Computed values

crystal	space group	case	theory	remark	result
low-density amorphous InGaZnO4 (mass density 4.75 g/cm³) containing an O_i defect	-	at a site where it rests at charge 0 as a peroxide ion, with O bonded to Ga at 1.94 Å, Zn at 2.21 Å, and O bonded to Ga at 2.05 Å, In at 2.21 Å, Fermi level at the conduction band minimum, against ½O2	DD-PBE0	a learned potential made the glass; not checked against measurements, and a related check on crystals missed; one site in one model	formation energy in charge state 0 0.79 eV
Mg2Ni3Si	R-3m	r2SCAN structure	DFT (r2SCAN)	-	Sharvin conductance per unit area through the (0001) plane 0.678 ×10¹⁵ S/m²; Sharvin conductance per unit area through the (10-10) plane 0.344 ×10¹⁵ S/m²; Sharvin conductance per unit area through the (11-20) plane 0.336 ×10¹⁵ S/m²; Sharvin conductance per unit area through the (10-11) plane 0.361 ×10¹⁵ S/m²